Crystal	Space group	System	Functional	Remark	Surface formation energy [J/m²]
Ta2Nb2CN3	P3m1	(11-20) surface, 6.0 Å film	PET-OMat-S (machine-learned potential)	-	2.66
FeCo2Ni	P4/mmm	(110)-oriented surface, 6.9 Å thick film	LDA	doubtful: it includes the strain energy of another functional's geometry	3.30
WC-type MoN	-	(11-20)-oriented surface, 7.1 Å thick film	MACE-MPA-0 (machine-learned potential)	-	2.08
delafossite PtCoO2	-	(11-20)-oriented surface, 7.0 Å thick film	PBE	doubtful: it includes the strain energy of another functional's geometry	1.57